Calculated properties

[r2SCAN-D4/SMD//B3LYP-D4] aqueous SiF3-OSi(OH)3 + HCl reaction (Si–O cleavage, SiO2 cluster model), microsolvated by 3 additional H2O, c(preassociated etchant) = 1 mol/L, associative path (remark: this method missed its lab check): largest free energy barrier at 25 °C measured from the reactants or any preceding minimum = 74.9 kJ mol⁻¹, per-bond log10 TST rate (rate in s⁻¹) for 1 M preassociated etchant at T = 25 °C = -0.3
[RPBE] isolated Cu atom adsorbed at the B-type ledge of Al(111) (triangular microfacet geometry) (remark: the same calculation in r2SCAN+rVV10 missed its lab check on barriers): hop barrier on the terrace at the top of the step = 0.043 eV, Ed for hopping along the lower side of the step edge = 0.395 eV, step-down diffusion barrier via the hopping mechanism, relative to the upper-edge site = 0.267 eV, Ehrlich–Schwoebel barrier for hopping (step-descent saddle energy minus terrace saddle energy) = 0.182 eV, activation energy for step descent via the exchange mechanism, starting at the upper edge = 0.029 eV, Ehrlich–Schwoebel barrier for exchange (step-descent saddle energy minus terrace saddle energy) = -0.056 eV
[RPBE//r2SCAN+rVV10] α-cristobalite SiO2(101) terminated by 4.9 non-geminal single silanol groups per nm², reaction Zn-O-H* + Hf(NMe2)4 → Zn-O-Hf(NMe2)3* + HNMe2 (next cycle's ligand exchange; following O-H* + ZnMe2 → O-ZnMe* + CH4 and then O-ZnMe* + H2O → O-Zn(OH)* + CH4; the grafted Zn is bonded to one O and one OH of the surface), surface supercell of 1.63 nm² (remark: not checked against measurements): reactant adsorption energy (negative if bound) = -0.20 eV, ΔE_rxn from the separated reactants to the separated products = -0.91 eV, energy of reaction from isolated reactants to adsorbed products, before any product desorbs = -1.11 eV, energy required to desorb the gaseous product = 0.20 eV
[r2SCAN-D4//ωB97X-D3(BJ)] gas-phase dissociation GeCl4(py) → GeCl4 + pyridine, py: pyridine (remark: not checked against measurements): BDE at 0 K = 0.18 eV
[PBEsol on r2SCAN geometries] GaSb [F-43m], Li interstitial at the (111) coherent twin boundary, rotation-type twin, total supercell charge +1 (remark: not checked against measurements): minimum segregation energy over sites in the planar fault, for the side of the polar fault on which the defect has the lower energy, negative if bound to the fault = -0.012 eV
[r2SCAN+rVV10] AlN:Zn,Ta (16.7 and 8.33 cat%, respectively), layered hexagonal structure with the layers fixed flat, zero external stress, random alloy modelled by one Al36Zn8Ta4N48 SQS: CN_eff(N) = 4.5, average bond length of N = 1.970 Å
[rev-vdW-DF2] the reaction H2* → 2 H* on Ru(10-15) (remark: this method missed its lab check; it probably has a faster way to split): activation barrier relative to the adsorbed reactant = 0.11 eV, saddle-point energy with respect to the gaseous reactant = -0.50 eV
[optB88-vdW//rev-vdW-DF2] the reaction SiH3N(CH3)2* → SiH2N(CH3)2* + H* on Si-terminated tetragonal MoSi2(112) precovered with 12.1 O per nm², 1.24 nm² cell (remark: the same calculation in rev-vdW-DF2 missed its lab check on clean surfaces' barriers; the layer has a lower arrangement that the search missed; the surface itself rearranges; may include a further rebuilding of the surface; it binds differently on the clean surface): ΔETS relative to the clean surface (gas-phase reference for both) = 0.64 eV
[DFT (r2SCAN)] hydrogen interstitial (H_i) in low-density amorphous InGaZnO4, density 5.24 g/cc, structure 2, 168 atoms per cell, EF = EC, μ = ½E(H2) (remark: a learned potential made the glass; not checked against measurements; the trap may ionise in a larger cell): formation energy of a hydroxyl with two nearby trapped electrons at the most stable site in charge state -1 = 0.26 eV
[harmonic transition-state theory on optB88-vdW//rev-vdW-DF2] the reaction cyclo[C(CH2CH3)CHCH(O)CHCHCH]* → cyclo[C(CHCH3)CHCH(O)CHCHCH]* + H* on Mo(111) (remark: the same calculation in rev-vdW-DF2 missed its lab check on barriers): log10 of the rate constant of the forward reaction in s⁻¹ at 200 °C = 11.6, log10 of the rate constant of the forward reaction in s⁻¹ at 300 °C = 11.8, log10 of the rate constant of the forward reaction in s⁻¹ at 400 °C = 12.0, log10 of the site-normalized backward rate constant in s⁻¹ at unit coverages, 300 °C = 7.5
[HSE06-D3(BJ)//r2SCAN+rVV10 with a CCSD(T) cluster correction] Si0.5Ge0.5(100) 2×1 with a single Cl bonded to each dimer atom, etch step (*Ge)GeCl3 + Cl(g) → *Ge• + GeCl4(g) (Cl• breaking the last Ge-Ge back bond; once the site has reacted with 2 Cl2), Ge site, starting bond distances to Cl/Cl/Cl/Ge = 2.17/2.17/2.18/2.57 Å, 1.22 nm² cell (remark: not checked against measurements; includes the strain of a crowded layer; one random arrangement of the alloy; without the halogen atom's spin-orbit coupling): reactant adsorption energy before reaction (negative means binding) = -0.12 eV
[RPBE//rev-vdW-DF2] the reaction SiHN(C(CH3)(NCH3))(CH3)* → SiN(C(CH3)(NCH3))(CH3)* + H* on Si-terminated MnP-type RhSi(011) (axes b < a < c): activation barrier relative to the adsorbed reactant = 0.21 eV
[r2SCAN + T-matrix] zinc-blende SiC, Nb_C defect, net charge +3, off-centre Nb in the optimised geometry, akin to an interstitial with an adjacent vacancy (remark: not checked against measurements; the defect's scattering is probably a little low; a weak resonance can come from the cell's size): phonon-scattering resonance frequency f_res = 4.6 THz
[r2SCAN+rVV10] amorphous Si3N4, surface groups: 4.3 NH2/nm² + 4.3 NH/nm², reaction [C6H5S]* + Mo(CO)6 → [C6H5S]Mo(CO)5* + CO at a full inhibitor layer of benzenethiol (bound by PhSH + NH2* → C6H5S* + NH3; 3.4 per nm²), supercell area of 1.16 nm² (remark: not checked against measurements; its edge-sharing tetrahedra may be unusually reactive; one patch of a glass that a learned potential made; the slab has a lower form): energy of the adsorbed products relative to the separated reactants = 1.54 eV
[ωB97M-V//ωB97X-D3(BJ)] the gas-phase reaction WCl5 + cyclo[NHSiH2NHSiH2] → W(cyclo[NSiH2NHSiH2])Cl4 + HCl, second reactant: a molecular model of a silazane ring of two Si; surface modeled: silicon nitride: Eckart tunneling correction factor for the highest transition state at 100 °C = 1, Eckart tunneling correction factor for the highest transition state at 200 °C = 1, Eckart tunneling correction factor for the highest transition state at 300 °C = 1, Eckart tunneling correction factor for the highest transition state at 400 °C = 1
[DFT (r2SCAN)] C at the coincidence interface of Rh(111) with N-terminated TiN(111), most stable interstitial site, one solute atom per 1.00 nm², matched at 16:13 surface cells, rotated by 13.9°, TiN strained by -0.4% and -0.4% (remark: not checked against measurements; an idealized interface, with no sites tried inside the TiN): E_seg relative to an interstitial site in bulk Rh (negative if bound) = -0.14 eV
[CCSD(T)//ωB97X-D3(BJ)] O⁻ production by DEA to gas-phase IrO(OH)2 with Ir(OH)2 as the neutral fragment (remark: not checked against measurements; includes a large, rough spin-orbit shift; a ground state's spin is unsure): thermodynamic threshold (T = 0 K) = 3.41 eV
[r2SCAN+rVV10] SiH2Cl2 adsorbed on hydroxylated β-Ga2O3(010), with 5.8 terminal OH and 5.8 bridging OH per nm², coverage 0.73 per nm², reacted: split into SiH2Cl (on O) and Cl (on Ga), 1 Si-Cl bond opened (remark: not checked against measurements; other products may be lower): reactive adsorption energy relative to the gas-phase molecule (negative = exothermic) = -1.74 eV
[transition-state theory on optB88-vdW//r2SCAN+rVV10] hydroxylated monoclinic ZrO2 (-111) surface with a bridging OH density of 4.5 nm⁻², MoCl5 adsorbed on a full inhibitor layer of aniline (bound by aniline + OH* → C6H6N* + H2O; 2.3 per nm²), less one molecule per cell,, supercell area of 1.33 nm² (remark: not checked against measurements; with estimated vibrations): Arrhenius desorption activation energy of the intact molecule at 400 °C = 2.27 eV, lg(k_des/s⁻¹), molecular desorption, T = 250 °C = -4.1, lg(k_des/s⁻¹), molecular desorption, T = 400 °C = 0.8, lg(k_des/s⁻¹), molecular desorption, T = 550 °C = 3.9
[ωB97M-V//r2SCAN+rVV10] non-crystalline Al2O3 with 7.2 surface OH groups per square nanometer, reaction O-[C3H9Si]* + MoO2Cl2 → O-MoO2Cl* + [C3H9Si]Cl at a full inhibitor layer of (diethylamino)trimethylsilane (bound by SiMe3(NEt2) + H* → SiC3H9* + C4H11N; 2.7 per nm²), less one molecule per cell,, supercell area of 1.11 nm² (remark: not checked against measurements; one patch of a glass that a learned potential made; the slab has a lower form): transition-state energy relative to the separated reactants = 0.17 eV, ΔE‡ (from the adsorbed state) = 1.42 eV, energy of the adsorbed products relative to the separated reactants = -0.79 eV, ΔE_rxn (separated reactants → separated products) = -0.26 eV
[DFT (PBEsol)] diamond cubic Si, H_i defect, net charge +1 e (remark: rough, as it relaxed to another structure than r2SCAN's; that move may be an artifact of one k-point; rough, as its distortion may be an artifact of one k-point): H-Si bond length (2 nearest Si atoms) = 1.61 Å, d(H–Si) for the 3rd nearest Si atom = 2.75 Å, H–Si distance (4th nearest Si atom) = 2.86 Å, H–Si distance (5th nearest Si atom) = 2.98 Å
[rev-vdW-DF2] reaction W((CH3)3CN)(N(CH3)2)2* → W((CH3)3CN)(N(CH3)2)* + N(CH3)2* on Si-terminated tetragonal WSi2(112) (remark: the barrier may be too low, as DFT didn't follow the whole path): TS W···N distance (bond cleavage) = 2.93 Å, imaginary frequency of the transition state (magnitude, rigid slab) = 24 cm^-1, Q_ads^TS (Bader, net) = -0.88 e, ΔE_ZPE‡ for the forward reaction = -0.04 eV
[DLPNO-CCSD(T)/CBS//B3LYP-D4 plus ωB97M-V/SMD solvation with no outer waters] the aqueous equilibrium [TiO(OH)4]²⁻ + C4H6O6 ⇌ [Ti(C4H3O6)(OH)3(H2O)]²⁻ + H2O, ligand, in any protonation state: L-tartrate (remark: not checked against measurements, and ωB97M-V/SMD's mean absolute error on binding constants is 8.1 log units): log10(Keq) at T = 25 °C = 20.2
[HISS] F on O's site in amorphous In-Zn oxide (In:Zn = 1:3), mean over sites (remark: a learned potential made the glass; not checked against measurements; the sites that gave a value needn't be typical): O-vacancy filling reaction energy vs. ½F2 (q_empty = 0, q_filled = +1, EF at CBM, favorable below zero) = -4.74 eV, O-vacancy filling reaction energy vs. ½F2 (q_empty = +2, q_filled = +1, EF at CBM, favorable below zero) = -4.91 eV